{"formula": "amorphous Ti72Nb28 oxide", "xc": "r2SCAN with HSE06's shift", "remark": "a learned potential made the glass", "computed Tauc bandgap Eg [eV]": 4.10, "n at 633 nm": 2.344}
{"formula": "Te-Sb-S-Ge glass (28 at.% Sb, 25 at.% S and 10 at.% Ge, balance Te)", "xc": "r2SCAN with HSE06's shift", "remark": "a learned potential made the glass; this method failed a lab check: Tauc gap, between like materials", "computed Tauc bandgap Eg [eV]": 0.921}
{"formula": "aluminum hafnium yttrium oxide glass (Hf/(Al+Hf+Y) = 0.36, Y/(Al+Hf+Y) = 0.15)", "xc": "r2SCAN with HSE06's shift", "remark": "a learned potential made the glass", "computed Tauc bandgap Eg [eV]": 5.73, "n at 633 nm": 1.885}
{"formula": "lanthanum titanium oxide glass (Ti/(La+Ti) = 0.49)", "xc": "r2SCAN with HSE06's shift", "remark": "a learned potential made the glass", "computed Tauc bandgap Eg [eV]": 4.59, "n at 633 nm": 2.146}
{"formula": "hafnium zirconium aluminum oxide glass (Zr/(Hf+Zr+Al) = 0.39, Al/(Hf+Zr+Al) = 0.05)", "xc": "r2SCAN with HSE06's shift", "remark": "a learned potential made the glass", "computed Tauc bandgap Eg [eV]": 5.27, "n at 633 nm": 2.115}
{"formula": "SiYON glass (31.6 at.% Si, 6.9 at.% Y, 37.5 at.% O and 24 at.% N)", "xc": "r2SCAN with HSE06's shift", "remark": "a learned potential made the glass", "computed Tauc bandgap Eg [eV]": 4.99, "n at 633 nm": 1.799}
{"formula": "amorphous Hf51Sc49 oxide", "xc": "r2SCAN with HSE06's shift", "remark": "a learned potential made the glass", "computed Tauc bandgap Eg [eV]": 5.43, "n at 633 nm": 2.102}
{"formula": "AlLaON glass (29.6 at.% Al, 14.6 at.% La, 34.6 at.% O and 21.2 at.% N)", "xc": "r2SCAN with HSE06's shift", "remark": "a learned potential made the glass", "computed Tauc bandgap Eg [eV]": 4.02, "n at 633 nm": 2.039}
{"formula": "SiCaON glass (29.1 at.% Si, 9.2 at.% Ca, 50.6 at.% O and 11.1 at.% N)", "xc": "r2SCAN with HSE06's shift", "remark": "a learned potential made the glass", "computed Tauc bandgap Eg [eV]": 5.86, "n at 633 nm": 1.645}
{"formula": "Si₂Se₃ glass", "xc": "r2SCAN with HSE06's shift", "remark": "a learned potential made the glass; this method failed a lab check: Tauc gap, between like materials", "computed Tauc bandgap Eg [eV]": 2.37}
{"formula": "Se-As-Ge-Si glass (23 at.% As, 11 at.% Ge and 7 at.% Si, balance Se)", "xc": "r2SCAN with HSE06's shift", "remark": "a learned potential made the glass; this method failed a lab check: Tauc gap, between like materials", "computed Tauc bandgap Eg [eV]": 1.62}
{"formula": "hafnium niobium silicon aluminum oxide glass (Nb/(Hf+Nb+Si+Al) = 0.24, Si/(Hf+Nb+Si+Al) = 0.23, Al/(Hf+Nb+Si+Al) = 0.08)", "xc": "r2SCAN with HSE06's shift", "remark": "a learned potential made the glass", "computed Tauc bandgap Eg [eV]": 4.59, "n at 633 nm": 1.957}
{"formula": "amorphous Si80Al20 oxynitride with 48% N", "xc": "r2SCAN with HSE06's shift", "remark": "a learned potential made the glass", "computed Tauc bandgap Eg [eV]": 4.91, "n at 633 nm": 1.790}
{"formula": "tantalum lanthanum oxide glass (Ta₀.₇₉La₀.₂₁O₂.₂₉)", "xc": "r2SCAN with HSE06's shift", "remark": "a learned potential made the glass", "computed Tauc bandgap Eg [eV]": 4.87, "n at 633 nm": 2.082}
{"formula": "amorphous Si51B36Al13 oxide", "xc": "r2SCAN with HSE06's shift", "remark": "a learned potential made the glass", "computed Tauc bandgap Eg [eV]": 7.72, "n at 633 nm": 1.484}
{"formula": "Te-S-Ge glass (17 at.% S and 8 at.% Ge, balance Te)", "xc": "r2SCAN with HSE06's shift", "remark": "a learned potential made the glass; this method failed a lab check: Tauc gap, between like materials", "computed Tauc bandgap Eg [eV]": 0.589}
{"formula": "niobium bismuth lanthanum oxide glass (Bi/(Nb+Bi+La) = 0.3, La/(Nb+Bi+La) = 0.18)", "xc": "r2SCAN with HSE06's shift", "remark": "a learned potential made the glass", "computed Tauc bandgap Eg [eV]": 3.93, "n at 633 nm": 2.245}
{"formula": "amorphous Ge33Si8S30Se29", "xc": "r2SCAN with HSE06's shift", "remark": "a learned potential made the glass; this method failed a lab check: Tauc gap, between like materials", "computed Tauc bandgap Eg [eV]": 1.58}
{"formula": "hafnium barium titanium zirconium oxide glass (Ba/(Hf+Ba+Ti+Zr) = 0.22, Ti/(Hf+Ba+Ti+Zr) = 0.2, Zr/(Hf+Ba+Ti+Zr) = 0.13)", "xc": "r2SCAN with HSE06's shift", "remark": "a learned potential made the glass", "computed Tauc bandgap Eg [eV]": 4.59, "n at 633 nm": 2.054}
{"formula": "HfSiON glass (27.2 at.% Hf, 8.6 at.% Si, 49.4 at.% O and 14.8 at.% N)", "xc": "r2SCAN with HSE06's shift", "remark": "a learned potential made the glass", "computed Tauc bandgap Eg [eV]": 4.13, "n at 633 nm": 2.110}
{"formula": "Zr-doped SiO₂ glass (23 cation % Zr)", "xc": "r2SCAN with HSE06's shift", "remark": "a learned potential made the glass", "computed Tauc bandgap Eg [eV]": 5.98, "n at 633 nm": 1.604}
{"formula": "S-Sb-As-Ge glass (16 at.% Sb, 14 at.% As and 6 at.% Ge, balance S)", "xc": "r2SCAN with HSE06's shift", "remark": "a learned potential made the glass; this method failed a lab check: Tauc gap, between like materials", "computed Tauc bandgap Eg [eV]": 2.19}
{"formula": "As-Se-Ge glass (33 at.% Se and 17 at.% Ge, balance As)", "xc": "r2SCAN with HSE06's shift", "remark": "a learned potential made the glass; this method failed a lab check: Tauc gap, between like materials", "computed Tauc bandgap Eg [eV]": 1.07}
{"formula": "indium zinc tungsten oxide glass (Zn/(In+Zn+W) = 0.26, W/(In+Zn+W) = 0.19)", "xc": "r2SCAN with HSE06's shift", "remark": "a learned potential made the glass", "computed Tauc bandgap Eg [eV]": 3.15, "n at 633 nm": 2.077}